Computed values

(1 0 0)-oriented Rh2Y2Zn surface [C2/c], 14.3 Å film
functional: PET-OMat-S (machine-learned potential)
surface energy γ: 1.18 J m⁻²

La2SbO2 [I4/mmm], (101) surface, 3.8 Å film
functional: HSE06
remark: doubtful: it includes the strain energy of another functional's geometry
surface energy γ: 0.73 J m⁻²

(0 0 1)-oriented Ir2SiZr surface [Cmcm], 13.8 Å film
functional: HSE06
remark: doubtful: it includes the strain energy of another functional's geometry
surface energy γ: 2.83 J m⁻²

(1 1 0)-oriented Au4PtSc5 surface [P4/mmm], 4.7 Å film
functional: HSE06
remark: doubtful: it includes the strain energy of another functional's geometry
surface energy γ: 1.22 J m⁻²

Ta6WC7 [C2/m], (100) surface, 9.8 Å film
functional: r²SCAN+SOC
remark: doubtful: it includes the strain energy of another functional's geometry
surface energy γ: 2.17 J m⁻²

(1 0 1)-oriented AgAu2Mg2 surface [P4/mbm], 11.9 Å film
functional: HISS
remark: doubtful: it includes the strain energy of another functional's geometry
surface energy γ: 0.96 J m⁻²

(1 1 0)-oriented Ag4AuBa5 surface [P4/mmm], 5.6 Å film
functional: PET-MAD-S 1.6 (machine-learned potential)
surface energy γ: 0.44 J m⁻²

(0 0 1)-oriented Ge2NiPd2V surface [P21/m], 7.2 Å film
functional: PET-OMat-S (machine-learned potential)
surface energy γ: 1.65 J m⁻²

(11-20)-oriented Cu3Sn surface [P63/mmc], 13.7 Å film
functional: PBEsol
surface energy γ: 1.20 J m⁻²

(1 0 0)-oriented Au3Sb2Sn surface [I4/mmm], 8.0 Å film
functional: r²SCAN+SOC
remark: doubtful: it includes the strain energy of another functional's geometry
surface energy γ: 0.68 J m⁻²

(0 1 0)-oriented MoN2WZr surface [Cc], 10.4 Å film
functional: HSE06
remark: doubtful: it includes the strain energy of another functional's geometry
surface energy γ: 2.58 J m⁻²

(1 1 0)-oriented L21 AlNi2Ta surface, 8.4 Å film
functional: HSEsol+SOC
remark: doubtful: it includes the strain energy of another functional's geometry
surface energy γ: 2.40 J m⁻²

(1 0 0)-oriented CoGa2 surface [I4/mmm], 5.9 Å film
functional: WC
remark: doubtful: it includes the strain energy of another functional's geometry
surface energy γ: 1.51 J m⁻²

(1 1 0)-oriented CoFeSb2Ti2 surface [I-42d], 8.3 Å film
functional: WC
remark: doubtful: it includes the strain energy of another functional's geometry
surface energy γ: 1.88 J m⁻²

(1 1 0)-oriented CuMo surface [P4/mmm], 9.0 Å film
functional: SCAN+rVV10
remark: doubtful: it includes the strain energy of another functional's geometry
surface energy γ: 2.82 J m⁻²

(0 0 1)-oriented SiTiZr surface [I4/mmm], 22.0 Å film
functional: PBEsol
surface energy γ: 2.00 J m⁻²